Calculated properties

r²SCAN gives Ni substituting for Pd in PdCu4 in C2/m (1 in 6) a density of states N(E) averaged over approximately E_F ± 0.4 eV of 0.333 states/eV per atom.

HSE06 predicts that neutral antisite manganese on the niobium sublattice (Mn_Nb) in intermetallic Nb2Mn3Pt in R-3m (periodic cell with 24 atoms) has a density of states N(E) averaged over approximately E_F ± 0.4 eV of 0.530 states/eV per atom, a spin polarization near the Fermi level of 0.82 %, a total magnetic moment per cell of 36.67 Bohr magnetons and a maximum local spin moment of 4.046 Bohr magnetons.

HSE06 gives a neutral Ga vacancy in Ba3In3Ga2 in P63/mmc (32-atom cell) a density of states N(E) averaged over approximately E_F ± 0.4 eV of 0.420 states/eV per atom.

PBEsol predicts that ordered Nb2.5Ta0.5Ge2 in P4/m (remark: doubtful: the average over energy may be far from the value at the Fermi level itself, and can even change the other way) has a density of states N(E) averaged over approximately E_F ± 0.4 eV of 0.570 states/eV per atom.